* α-quartz SiO<sub>2</sub>(0001) slab at a geminal hydroxyl coverage of 9.7 OH/nm², etch step (*O)2SiCl2 + HCl(g) → (*O)SiCl3 + *OH (HCl breaking the Si-O back bond), cell area 1.44 nm²: HSE06-D3(BJ)//r2SCAN+rVV10 (remark: r2SCAN+rVV10 missed its lab check on barriers) energy barrier from the adsorbed reactants to the transition state 1.72 eV, energy of the transition state with respect to the infinitely separated reactants 1.45 eV, reverse activation barrier 0.55 eV, overall barrier height (largest energy of any state relative to any preceding state) 1.72 eV
* IrO<sub>3</sub> on Ir(100): rev-vdW-DF2 (remark: this method missed its lab check on binding energies; some starts fell apart, so it may be short-lived) harmonic ΔG<sub>ads</sub> at 200 °C, 10 Pa -2.47 eV, harmonic ΔG<sub>ads</sub> at 300 °C, 10 Pa -2.18 eV, harmonic ΔG<sub>ads</sub> at 400 °C, 10 Pa -1.89 eV
* reaction MoH2Cp2* → MoHCp2* + H* on Si-terminated tetragonal MoSi2(112) precovered with 3.0 (Cp) per nm², supercell area of 1.65 nm²: optB88-vdW//rev-vdW-DF2 (remark: the same calculation in rev-vdW-DF2 missed its lab check on clean surfaces' barriers; the search may have missed a lower arrangement of the layer; any barrier to entering the layer is left out) transition-state energy referenced to the vapour-phase reactant -0.47 eV
* reaction Zr(N(CH3)2)3(Cp)* + H* → Zr(N(CH3)2)2(Cp)* + HN(CH3)2* on Si-terminated ZrSi2(021) (axes c < a < b): rev-vdW-DF2 (remark: the saddle is only one stage's, and another may be higher; DFT didn't follow the whole path) Zr-N bond length in the transition state (breaking bond) 3.16 Å, N···H distance in the TS geometry (bond making) 1.04 Å, rigid-slab imaginary frequency at the first-order saddle point, given as a positive number 78 cm^-1, q<sub>ads</sub>(TS), net Bader charge -0.05 e, zero-point energy correction to the forward activation energy 0.18 eV
* clean Co(0001) surface, surface Co atom (bonded to 9 Co, and to Cl of the adsorbate; 0.1 Å above the adsorbate-free surface's top heavy atom; one of 4 alike) beside intact adsorbed ZrCl4, adsorbate coverage of 1.19 per nm²: r2SCAN ΔSCF on r2SCAN+rVV10 geometries (remark: its lab check passed, but had no case like this; about the mean of a spin-split line) Co 2p3/2 binding energy shift relative to the substrate peak -0.18 eV, Co 2p3/2 BE shift from the substrate line (initial-state part only) -0.18 eV, final-state (screening) contribution to the Co 2p3/2 binding energy shift from the substrate line 0.00 eV
* clean ZrN(100), ordered monolayer of the amine C12H27N (R-NH2 → RNH2*, R = dodecyl), coverage 3.18 molecules nm⁻², 1 per surface cell: rev-vdW-DF2 (remark: not checked against measurements) ΔE<sub>rxn</sub> per molecule (vs uncoated surface + gas, negative if favourable) -1.93 eV, areal reaction energy ΔE/A (uncoated surface and gas as reference, ΔE < 0 favorable) -6.1 eV/nm², work function of the bare surface 2.73 eV
* indium gallium oxide (amorphous, 1 In per 1 Ga), O atom (neighbours Ga at 1.93 Å (which has 4 O), In at 2.12 Å (4 O), In at 2.18 Å (5 O), In at 2.42 Å (6 O); 2.65 Å from the defect) at an O vacancy with one H 4.3 Å away (charge -1; as H on metal; the missing O was bonded to 1 In and 2 Ga; the metals nearest to the vacant site are Ga at 1.6 Å, Ga at 1.7 Å, In at 1.8 Å, Ga at 2.7 Å and Ga at 4.2 Å): r²SCAN (remark: not checked against measurements; a learned potential made the glass; metals trap two of the electrons, and in HSE06 such forms are almost never as stable as charge +1; without the cell's charged background, about 0.2 eV higher per unit of positive charge; with the core hole its sign may differ) O 1s XPS binding energy shift (initial-state approximation) referenced to the mean of all O sites in the defect-free film 0.64 eV, O 1s binding energy shift in the initial-state approximation, relative to the same atom without the defect 0.47 eV
* Re5 cluster adsorbed on monolayer MoSe<sub>2</sub>, lowest in energy among the heaped or upright isomers: r2SCAN+rVV10 min. d(Re–Re), intracluster 2.27 Å, shortest distance to a surface Se atom 2.40 Å, Bader charge transfer from the cluster to the support (positive when the cluster loses electrons) 0.98 e, net Hirshfeld spin moment of the cluster 0.5 μB, adhesion energy of the cluster to the support, without cluster relaxation energy (positive = attractive) 5.41 eV
* clean GaSb(110), etch step NF3(g) → F (on 1 Ga) + NF2 (on 1 Sb) (NF3 breaking its N-F bond), cell area 1.58 nm²: r2SCAN+rVV10 (remark: charges from the smooth valence density) net Bader charge on the atoms originating from the gas at the transition state -0.15 e, total Bader charge of the gas-derived atoms in the adsorbed product state -1.26 e
* gaseous BMe2Ph, name: dimethyl(phenyl)borane: ωB97M-V//ωB97X-D3(BJ) (remark: not checked against measurements) vertical ionization potential 9.14 eV, adiabatic ionization potential 8.72 eV
* (2×1)-reconstructed Si(100) carrying one H on every dimer atom, etch step (*Si)SiH3 + *Si-H → *Si-*Si + SiH4(g), where the two that stay were already bonded before the step (SiH4 leaving, with a neighbour's H; once the site has reacted with 2 H2), 1.18 nm² supercell: r2SCAN+rVV10 (remark: not checked against measurements; the atom is taken from another neighbour than the equation's) ΔE to separated products, best site found 1.63 eV
* reaction Si(OH)<sub>3</sub>-OSn(OH)<sub>3</sub> + H2O assisted by H<sub>3</sub>PO<sub>4</sub> (aqueous Si–O cleavage, Sn silicate cluster model), 3 additional explicit H₂O, etchant at 1 mol L⁻¹, associative reaction path: ωB97M-V/C-PCM//B3LYP-D4 (remark: this method missed its lab check; in ωB97M-V/SMD it lies below a neighboring minimum, so is no barrier from that side; includes the metal's uptake of water; the metal may hold too few waters; forms with a further bridge, which can be much lower, were left out) ΔG(TS3, H transfer) vs. separated reactants at 25 °C 1.0 kJ mol⁻¹
* orthorhombic Co2 Si1 [Pnma, #62], cobalt atoms randomly occupying silicon lattice sites, defects on 6.2 out of 100 sites in the crystal or 19% of silicon positions, ferromagnetic start, no atomic motion, orientational average, majority and minority spins conducting in parallel: LDA + Kubo-Greenwood on PBEsol geometries (remark: may be somewhat high, as the method gives the perfect crystal a resistivity too; spin mixing could raise it; unreliable and perhaps mostly an artifact, as the method gives even the perfect crystal a sizable resistivity; the host has few or slow carriers, so it may be off severalfold; functionals differ widely on it; any ferromagnetism of this host is weak, and may not be real) ρ<sub>0</sub> 111 μΩ·cm, specific residual resistivity of the defects ρ<sub>0</sub>/c 18 μΩ cm per % of sites
* one Br atom on free-standing monolayer h-BN with a single-ring six-atom nanopore: rev-vdW-DF2 on r2SCAN+rVV10 geometries (remark: barely checked against measurements) atomic binding energy at the strongest binding site (free-atom reference, exothermic positive) 3.53 eV, adsorption energy vs ½ Br<sub>2</sub> at the lowest-energy site -2.29 eV, change in adsorption energy from the pristine sheet to the deepest site, negative if more strongly bound -2.94 eV
* bare Pt(111) surface, ordered monolayer of the alkyne C20H38 (R-C≡CH → RCC* + ½ H2, R = octadecyl), coverage 3.75 molecules nm⁻², 1 per surface cell: optB88-vdW on rev-vdW-DF2 geometries (remark: not checked against measurements) ΔE<sub>rxn</sub> per molecule (vs uncoated surface + gas, negative if favourable) -3.19 eV
* SiO<sub>2</sub>/Si(001), O atom (bonded to 2 Si at 1.61 to 1.62 Å with an angle of 132°; 4.5 Å from the defect's centre; 0.5 Å into the amorphous SiO2 from the interface) at In on Si's site with added H (charge 0; 3.2 Å into the Si from the interface) in a stack: PBEsol ΔSCF on HSE06 geometries (remark: atoms' shifts narrowly missed their lab check; one small model of the interface) O 1s core-electron binding energy shift (ΔCEBE), zeroed at the interior average of the amorphous SiO<sub>2</sub> film without the defect -0.85 eV, O 1s core-level shift in the initial-state approximation, relative to the average for atoms inside the amorphous SiO<sub>2</sub> in the absence of the defect 0.00 eV, final-state shift ΔE<sub>FS</sub>(O 1s) vs. the mean line inside a-SiO<sub>2</sub> without the defect -0.85 eV